With ωB97X-D3(BJ), we obtain for the gas-phase protolysis Pt(acac)2 + (CH3)3CNH2 → Pt((CH3)3CNH)(acac) + Hacac (Hacac: acetylacetone (enol), acac: acetylacetonate) a length of the new platinum–nitrogen bond in the first reaction product of 1.86 Å, a Mayer bond order (MBO) of the newly formed Pt–N bond in the first product of 1.45, a Hirshfeld atomic charge of platinum in product 1 of 0.24 e, a length of the newly formed H–O bond in the second product of 1.01 Å and a Mayer bond order of the second product's new hydrogen–oxygen bond of 0.86.